First-principles data

| Compound | System | Theory | Remark | Emission FWHM at 0 K for electron capture in charge state 0 [eV] | Emission bandwidth at 0 K for hole capture by a center of charge -1 [eV] |
|---|---|---|---|---|---|
| β-silicon nitride | C-Al pair (CSi–AlSi), overall spin moment 1 μB when the defect charge is 0, 0 μB when it is -1, metastable arrangement when it is -1 | HSE06 | such values missed their lab check | 0.65 | 0.58 |